First-principles data

Compound & Space group & Functional & Theoretical E$_g$^dir [eV] \\
\hline
orthorhombic CrO6RuSr2 & #51 & r²SCAN+U & 0.72 \\
RbPbBr$_3$ & P-1 & HSE06 & 4.24 \\